First-principles data

Compound  System  Functional  Remark  Result
a (110) superlattice of perovskite BaTiO3 and BaSnO3  3 and 1 cation planes in turn, stress-free, space group Pmm2  DFT (PBEsol)  not checked against measurements  softest optical mode frequency at Γ (40 atoms per cell, LO-TO splitting not included) 74 cm⁻¹; highest Γ-point optical phonon frequency (40-atom cell, without LO-TO splitting) 767 cm⁻¹
Sn-substituted perovskite BaZrO3 (4 Sn on Zr sites per 8 formula units)  one special quasirandom structure, stress-free, space group P2/m  DFT (PBEsol)  not checked against measurements; its symmetry isn't settled  softest optical mode frequency at Γ (40 atoms per cell, LO-TO splitting not included) 8 cm⁻¹; highest Γ-point optical phonon frequency (40-atom cell, without LO-TO splitting) 791 cm⁻¹
perovskite BaZrO3 with 1 Bi for Ba and 1 K for Ba in 8 formula units  lowest arrangement found, stress-free, space group Pm  DFT (PBEsol)  not checked against measurements  softest optical mode frequency at Γ (40 atoms per cell, LO-TO splitting not included) 50 cm⁻¹; highest Γ-point optical phonon frequency (40-atom cell, without LO-TO splitting) 790 cm⁻¹
(111) rs-MgO/rs-ZnO SL  P-3m1 symmetry, alternating blocks of 2 and 1 cation planes, mechanically free  DFT (PBEsol)  not checked against measurements  softest optical mode frequency at Γ (24 atoms per cell, LO-TO splitting not included) 133 cm⁻¹; highest Γ-point optical phonon frequency (24-atom cell, without LO-TO splitting) 614 cm⁻¹
SrZrO3 perovskite (1 Ga replacing Zr, 1 H interstitial, 8-f.u. cell)  lowest-energy config. found, stress σ = 0, s.g. P1  DFT (PBEsol)  not checked against measurements  softest optical mode frequency at Γ (41 atoms per cell, LO-TO splitting not included) 70 cm⁻¹; highest Γ-point optical phonon frequency (41-atom cell, without LO-TO splitting) 3004 cm⁻¹
Cd-substituted perovskite SrZrO3 (1 Cd on Sr sites per 8 formula units)  σ = 0, SG Pm  DFT (PBEsol)  not checked against measurements  softest optical mode frequency at Γ (40 atoms per cell, LO-TO splitting not included) 60 cm⁻¹; highest Γ-point optical phonon frequency (40-atom cell, without LO-TO splitting) 778 cm⁻¹
(La, P) co-doped rutile TiO2 with 1 La and 1 P on Ti sites in 16 formula units  lowest-energy config. found, stress σ = 0, s.g. P1  DFT (PBEsol)  not checked against measurements; the rutile cell is partly reconstructed; the rutile cell can't hold a distortion that may lower it  softest optical mode frequency at Γ (48 atoms per cell, LO-TO splitting not included) 44 cm⁻¹; highest Γ-point optical phonon frequency (48-atom cell, without LO-TO splitting) 1061 cm⁻¹
a (110) superlattice of perovskite BaTiO3 and BaZrO3  1 and 1 cation planes in turn, stress-free, space group P4mm  DFT (PBEsol)  not checked against measurements  softest optical mode frequency at Γ (40 atoms per cell, LO-TO splitting not included) 80 cm⁻¹; highest Γ-point optical phonon frequency (40-atom cell, without LO-TO splitting) 791 cm⁻¹